DFT results

[PBEsol] Ti2Au3 (Cmcm): net magnetic moment = 0.3 μB/atom